Simulation summary

* MoIrPt7 [Fmm2], (010) surface: DFT-LDA surface energy 2.16 J/m²
* orthorhombic MgBeGeO₄(021) [Pnma]: r²SCAN surface energy 1.62 J/m²
* monoclinic Ta₃₅WN₁₈(201) [Cm]: GGA-PBEsol surface energy 3.10 J/m²
* tetragonal K₄Ba(CN₂)₂S(001) [I4/mmm]: r²SCAN (remark: may be polar) surface energy 0.74 J/m²
* B2SO6 [I4/m], (112) surface: r²SCAN+rVV10 surface energy 0.13 J/m²
* monoclinic CuMnS₂(112) [Cm]: r²SCAN surface energy 0.46 J/m²
* orthorhombic Sr₅Bi₂Sb₂(100) [Cmce]: r²SCAN+rVV10 surface energy 0.67 J/m²
* cubic Y₂PdPb₆(210) [Fm3̄m]: r²SCAN (remark: perhaps lowered by a distortion) surface energy 0.14 J/m²
* orthorhombic Sc₂ZrO(110) [Cmmm]: r²SCAN surface energy 1.60 J/m²
* tetragonal Ba₃Cu₂Sc₂O₅Te₂(103) [I4/mmm]: r²SCAN surface energy 0.70 J/m²
* Ag4GaTa3O12 [R-3], (21-31) surface: r²SCAN surface energy 1.03 J/m²
* Cs4NaSnWO3F9 [Pm], (10-1) surface: r²SCAN surface energy 0.22 J/m²
* trigonal Mg₂Sn₅Te₈(0001) [P3̄m1]: GGA-PBEsol surface energy 0.14 J/m²
* Sc2Zr5S13 [P-1], (001) surface: r²SCAN+rVV10 surface energy 0.28 J/m²
* CuBe3 [P63/mmc], (30-31) surface: r²SCAN surface energy 2.02 J/m²
* Pt4Au3In [P4/mmm], (111) surface: r²SCAN surface energy 1.32 J/m²
* orthorhombic LaBiAl₂O₆(001) [Cmc2₁]: r²SCAN (remark: may be polar) surface energy 1.19 J/m²
* Zr4BN [C2/m], (001) surface: r²SCAN surface energy 1.64 J/m²
* Cs4Nb20S41 [P3m1], (0001) surface: r²SCAN+rVV10 surface energy 0.19 J/m²
* NaHfW3Si8N16 [P-6m2], (0001) surface: r²SCAN surface energy 0.26 J/m²
* orthorhombic LaI₂Cl(043) [Cmcm]: r²SCAN+rVV10 (remark: perhaps lowered by a distortion) surface energy 0.15 J/m²
* FeO(NO3) [Pna21], (100) surface: r²SCAN+U+rVV10 surface energy 0.26 J/m²
* tetragonal W₂B(112) [I4/mcm]: r²SCAN surface energy 3.55 J/m²
* monoclinic Mn₂Fe₇Si₃(101) [P2₁/m]: r²SCAN surface energy 1.74 J/m²